{"formula": "In-Ga-Zn oxide (amorphous, 2:1:2 metal atomic ratio)", "case": "Zn atom (neighbours O at 1.98, 2.00 and 2.02 Å; H at 1.65 Å; nearest metal Ga at 2.94 Å; 1.65 Å from the defect) at an O vacancy holding one H (charge +1; as H on metal; the missing O was bonded to 1 Ga and 3 Zn; nearest metals Zn at 2.0 Å, Zn at 2.2 Å, Ga at 2.3 Å, Zn at 2.7 Å and Zn at 3.3 Å)", "xc": "LAK on r2SCAN geometries", "remark": "such values missed their lab check; a learned potential made the glass", "⁶⁷Zn quadrupolar coupling constant C_Q [MHz]": -18.6, "η_Q": 0.17}
{"formula": "amorphous In-Ga-Zn oxide (In:Ga:Zn = 4:2:3)", "case": "Zn atom (bonded to 4 O; 2.98 Å from the defect) at an O vacancy holding one H (charge -1; as H on metal; the missing O was bonded to 1 In, 1 Ga and 1 Zn; nearest metals Ga at 1.8 Å, Zn at 2.5 Å, In at 2.6 Å, Zn at 3.0 Å and In at 3.5 Å)", "xc": "HSE06 on r2SCAN geometries", "remark": "such values missed their lab check; a learned potential made the glass; it may ionize in a larger cell; metals trap two of the electrons, and in HSE06 such forms are almost never as stable as charge +1", "⁶⁷Zn quadrupolar coupling constant C_Q [MHz]": 54.0}
{"formula": "amorphous In-Ga-Zn oxide (In:Ga:Zn = 1:1:2)", "case": "Zn atom (bonded to 4 O; 2.49 Å from the defect) at an O vacancy holding two H (charge 0; as two H on metals; the missing O was bonded to 1 In, 1 Ga and 2 Zn; nearest metals In at 2.1 Å, Zn at 2.1 Å, Zn at 2.1 Å, Ga at 2.5 Å and Zn at 3.4 Å)", "xc": "DFT (r2SCAN)", "remark": "such values missed their lab check; a learned potential made the glass", "⁶⁷Zn quadrupolar coupling constant C_Q [MHz]": -16.6, "η_Q": 0.54}
{"formula": "amorphous In-Zn-O with In:Zn = 5:1", "case": "Zn atom (bonded to 4 O; 2.34 Å from the defect) at two interstitial H from a split H2 (charge 0; as one H on metal and a hydroxyl; the metals nearest to either H are In at 1.8 Å, Zn at 2.3 Å, In at 2.6 Å, In at 2.8 Å and In at 3.2 Å)", "xc": "HSE06 on r2SCAN geometries", "remark": "such values missed their lab check; a learned potential made the glass", "⁶⁷Zn quadrupolar coupling constant C_Q [MHz]": 19.4}
{"formula": "amorphous Ga-Zn-O with Ga:Zn = 2:1", "case": "Zn atom (bonded to 4 O at 1.88 to 2.09 Å), quenched structure 8, no defects", "xc": "DFT (r2SCAN)", "remark": "such values missed their lab check; a learned potential made the glass", "⁶⁷Zn quadrupolar coupling constant C_Q [MHz]": 22.6, "η_Q": 0.79}
{"formula": "In-Ga-Zn oxide (amorphous, 2:1:3 metal atomic ratio)", "case": "Zn atom (bonded to 4 O; 3.32 Å from the defect) at an O vacancy (charge +2; the missing O was bonded to 3 In and 1 Zn; nearest metals In at 2.3 Å, In at 2.3 Å, In at 2.4 Å, Zn at 2.8 Å and Zn at 3.3 Å)", "xc": "HSE06 on r2SCAN geometries", "remark": "such values missed their lab check; a learned potential made the glass", "⁶⁷Zn quadrupolar coupling constant C_Q [MHz]": 29.4}
{"formula": "In-Ga-Zn oxide (amorphous, 2:3:1 metal atomic ratio)", "case": "Zn atom (bonded to 4 O at 1.93 to 1.96 Å), quenched structure 4, no defects", "xc": "DFT (r2SCAN)", "remark": "such values missed their lab check; a learned potential made the glass", "⁶⁷Zn quadrupolar coupling constant C_Q [MHz]": 15.4, "η_Q": 0.77}
{"formula": "In-Ga-Zn oxide (amorphous, 5:1:3 metal atomic ratio)", "case": "Zn atom (bonded to 4 O at 1.97 to 2.00 Å), quenched structure 5, no defects", "xc": "HSE06 on r2SCAN geometries", "remark": "such values missed their lab check; a learned potential made the glass; the sign means little, as η is near 1", "⁶⁷Zn quadrupolar coupling constant C_Q [MHz]": -17.9}
{"formula": "amorphous Ga-Zn-O with Ga:Zn = 1:5", "case": "Zn atom (bonded to 4 O; 3.83 Å from the defect) at interstitial H (charge +1; as a hydroxyl; nearest metals Zn at 2.5 Å, Zn at 2.5 Å, Ga at 2.7 Å, Zn at 2.9 Å and Zn at 3.3 Å)", "xc": "LAK on r2SCAN geometries", "remark": "such values missed their lab check; a learned potential made the glass; the sign means little, as η is near 1", "⁶⁷Zn quadrupolar coupling constant C_Q [MHz]": -18.0}
{"formula": "amorphous In-Ga-Zn oxide (In:Ga:Zn = 5:1:6)", "case": "Zn atom (bonded to 4 O; 3.02 Å from the defect) at an O vacancy holding one H (charge -1; as H on metal; the missing O was bonded to 4 In; nearest metals In at 1.5 Å, In at 2.1 Å, In at 2.2 Å, In at 2.5 Å and Zn at 3.7 Å)", "xc": "DFT (r2SCAN)", "remark": "such values missed their lab check; a learned potential made the glass; it may ionize in a larger cell; metals trap two of the electrons, and in HSE06 such forms are almost never as stable as charge +1", "⁶⁷Zn quadrupolar coupling constant C_Q [MHz]": 19.3, "η_Q": 0.89}
{"formula": "In-Ga-Zn oxide (amorphous, 1:3:2 metal atomic ratio)", "case": "Zn atom (bonded to 5 O; 3.62 Å from the defect) at an O vacancy holding two H (charge +2; as one H on metal and a hydroxyl; the missing O was bonded to 2 Ga and 2 Zn; nearest metals Zn at 1.5 Å, Ga at 1.9 Å, Zn at 2.2 Å, Ga at 2.3 Å and Ga at 3.3 Å)", "xc": "DFT (r2SCAN)", "remark": "such values missed their lab check; a learned potential made the glass", "⁶⁷Zn quadrupolar coupling constant C_Q [MHz]": -13.1, "η_Q": 0.88}
{"formula": "amorphous In-Zn-O with In:Zn = 1:3", "case": "Zn atom (bonded to 4 O; 3.19 Å from the defect) at interstitial H (charge -1; as H on metal; nearest metals In at 1.8 Å, Zn at 2.5 Å, Zn at 2.6 Å, Zn at 2.7 Å and Zn at 3.2 Å)", "xc": "HSE06 on r2SCAN geometries", "remark": "such values missed their lab check; a learned potential made the glass; usually not the lowest form at this charge", "⁶⁷Zn quadrupolar coupling constant C_Q [MHz]": -25.5}
{"formula": "In-Ga-Zn oxide (amorphous, 3:2:1 metal atomic ratio)", "case": "Zn atom (neighbours O at 2.01, 2.02, 2.04, 2.15 and 2.22 Å; nearest metal Ga at 2.96 Å; 3.84 Å from the defect) at an O vacancy (charge +2; the missing O was bonded to 1 In and 2 Ga; nearest metals Ga at 1.7 Å, In at 2.3 Å, Ga at 2.9 Å, Ga at 3.0 Å and In at 3.5 Å)", "xc": "DFT (r2SCAN)", "remark": "such values missed their lab check; a learned potential made the glass", "⁶⁷Zn quadrupolar coupling constant C_Q [MHz]": 19.3, "η_Q": 0.78}
{"formula": "amorphous Ga-Zn-O with Ga:Zn = 1:1", "case": "Zn atom (bonded to 4 O; 3.15 Å from the defect) at interstitial H (charge -1; as H on metal; nearest metals Zn at 1.6 Å, Ga at 1.8 Å, Zn at 2.4 Å, Ga at 3.0 Å and Zn at 3.1 Å)", "xc": "LAK on r2SCAN geometries", "remark": "such values missed their lab check; a learned potential made the glass; usually not the lowest form at this charge", "⁶⁷Zn quadrupolar coupling constant C_Q [MHz]": 21.0}
{"formula": "In-Ga-Zn oxide (amorphous, 1:3:6 metal atomic ratio)", "case": "Zn atom (bonded to 4 O; 2.94 Å from the defect) at an O vacancy (charge +2; the missing O was bonded to 1 Ga and 2 Zn; nearest metals Zn at 2.3 Å, Zn at 2.4 Å, Ga at 2.5 Å, Zn at 2.9 Å and Ga at 3.0 Å)", "xc": "HSE06 on r2SCAN geometries", "remark": "such values missed their lab check; a learned potential made the glass", "⁶⁷Zn quadrupolar coupling constant C_Q [MHz]": 30.1}
{"formula": "In-Ga-Zn oxide (amorphous, 4:1:1 metal atomic ratio)", "case": "Zn atom (bonded to 4 O; 3.94 Å from the defect) at an O vacancy (charge +2; the missing O was bonded to 2 In and 1 Ga; nearest metals In at 2.5 Å, Ga at 2.6 Å, In at 2.6 Å, In at 3.2 Å and In at 3.5 Å)", "xc": "LAK on r2SCAN geometries", "remark": "such values missed their lab check; a learned potential made the glass", "⁶⁷Zn quadrupolar coupling constant C_Q [MHz]": 7.9}